Task: estimate the r²SCAN result for BaGeO3 (space group Cmcm).
Answer: mean atomic volume 18.3 Å^3/atom

Task: estimate the PBEsol result for the (21-31) face of La3Mg3Ni2Ga (space group P-62m) (ISPIN = 1).
Answer: surface energy γ 1.04 J m⁻²

Task: estimate the r²SCAN result for Co2Ni5Ga4Sb4 (space group R-3m).
Answer: mass density 8.62 g/cm³, E_hull (compound itself excluded from the hull) 47 meV per atom, cohesive energy of the solid 3.86 eV atom⁻¹ and Fermi-level density of states 0.41 per eV per atom

Q: What does r²SCAN give for Mn3Co2As5 (space group R-3m)?
A: The mass density is 6.84 g/cm³, the E_hull (compound itself excluded from the hull) is 17 meV per atom, the cohesive energy of the solid is 3.69 eV atom⁻¹ and the Fermi-level density of states is 0.28 per eV per atom.

Q: What does r²SCAN give for the (20-1) face of Sc3C2 (space group C2/m)?
A: The surface energy γ is 1.47 J m⁻².

Task: estimate the r²SCAN result for the (110) face of TaNiPt (space group I4mm) (ISPIN = 1).
Answer: surface energy γ 2.03 J m⁻²

Q: What does HSE06 give for Na2MgTi(PO4)2(SO4) (space group Cc)?
A: The calculated smallest direct band-gap energy E_g,dir is 3.85 eV.

Q: What does HSE06 with spin-orbit coupling give for AuAlTe2 (space group I-42d)?
A: The calculated E_gap is 1.02 eV.

Q: What does r²SCAN give for L12 PtAu3 (space group Pm-3m)?
A: The shear modulus G is 20 GPa and the tensile modulus is 59 GPa.

Q: What does r2SCAN+rVV10 give for In7Te8Cl5 (space group P321)?
A: The enthalpy of formation is -0.63 eV atom⁻¹.

Task: estimate the r2SCAN+rVV10 result for KHg2AlTe4 (space group I-42m).
Answer: magnetic moment 0.00 μB per atom

Task: estimate the r²SCAN result for Mg2GaO2(BO3) (space group Pbam).
Answer: mean atomic volume 9.3 Å^3/atom

Q: What does r²SCAN give for KNi16Be12HgSe4 (space group P4/mmm)?
A: The bulk modulus B_0 is 63 GPa.

Q: What does r²SCAN give for RbF·H2O (space group Pmma)?
A: The bulk modulus B_0 is 25 GPa.

Task: estimate the LDA result for HfAuIn (space group F-43m).
Answer: mass density 12.82 g/cm³ and E_hull (compound itself excluded from the hull) -21 meV per atom

Q: What does r2SCAN+rVV10 give for CsPa3O2N4 (space group P21/m)?
A: The mass density is 9.57 g/cm³, the E_hull (compound itself excluded from the hull) is 19 meV per atom and the cohesive energy of the solid is 7.00 eV atom⁻¹.